DFT results

| Compound | Space group | System | experiment | Functional | Remark | Result |
|---|---|---|---|---|---|---|
| Mg5ZnSe2Te4 | P3m1 | - | - | SCAN+rVV10 | - | enthalpy of formation -1.0 eV atom⁻¹ |
| calcium copper fluoride (CaCuF6) | R-3 | (0001) in-plane biaxial strain of +1.6% | - | WC | - | DOS spin polarization near E_F 99.93 %; maximum atom-resolved spin moment 0.465 μB |
| Pb2Sb2O7 | C2/m | fixed Ca2Sb2O7 cell | - | r2SCAN meta-GGA | without LO-TO splitting | highest phonon wavenumber at q = 0 (without LO–TO splitting) 892 cm⁻¹ |
| Cd5OSe4 | I-4m2 | - | - | DFT-LDA | doubtful: it includes the strain energy of another functional's geometry | enthalpy of formation -0.6 eV atom⁻¹ |
| scandium indium oxide (ScInO3) | Pmn21 | - | - | rev-vdW-DF2 | doubtful | directionally averaged hole effective mass (harmonic mean) 1.857 mₑ |
| hexagonal LiO | - | (10-10) in-plane biaxial strain of -0.8% | - | r2SCAN meta-GGA | - | average lattice thermal conductivity at 300 K 8.188 W/(m·K); κ_L (⊥ c, 300 K) 9.082 W/(m·K); c-axis lattice thermal conductivity at 300 K 6.400 W/(m·K); Tr(κ_L)/3 at 300 K with zero isotopic mass variance 8.292 W/(m·K) |
| zinc-blende GaN | F-43m | - | band gap 3.3 eV (zincblende, 0 K) | WC | - | theoretical E_g (direct) 1.661 eV |
| strontium copper germanide (Sr2Cu3Ge) | R-3m | - | - | GGA-PBEsol | without LO-TO splitting | highest phonon wavenumber at q = 0 (without LO–TO splitting) 164 cm⁻¹ |
| Rh-In compound Rh2In3 | P-3m1 | - | - | SCAN | doubtful: it includes the strain energy of another functional's geometry | enthalpy of formation -0.5 eV atom⁻¹ |
| Zr-Ti-Cu-Ga compound ZrTi2CuGa2 | I4/mmm | - | - | GGA-PBEsol | - | enthalpy of formation -0.4 eV atom⁻¹ |
| Mg5Y | Cmmm | +2.4% shear strain between [001] and [100] | - | HSE06 hybrid DFT | - | theoretical bandgap energy 0.0 eV |
| tungsten nitride (WN2) | P-6m2 | (10-10) in-plane biaxial strain of +2.4% | - | r2SCAN meta-GGA | without LO-TO splitting | highest phonon wavenumber at q = 0 (without LO–TO splitting) 958 cm⁻¹ |
| vanadium tungsten molybdenum silicide (V2WMoSi4) | Pmm2 | - | - | AM05 | - | mean atomic volume 14 Å3/atom |
| ordered Si0.5Ge0.5 | P-6m2 | +1% biaxial strain parallel to (0001), zero out-of-plane strain | - | r2SCAN meta-GGA | - | theoretical E_g (direct) 0.665 eV |
| niobium aluminum carbide (NbAl2C2) | R-3m | - | - | GGA-PBEsol | without LO-TO splitting | highest phonon wavenumber at q = 0 (without LO–TO splitting) 617 cm⁻¹ |
| TiMnRhGe | F-43m | -1.6% biaxial strain in the (001) plane | - | LAK | - | energy relative to the unstrained structure 8.674 meV atom⁻¹; mean biaxial stress (tension positive) -6.367 GPa |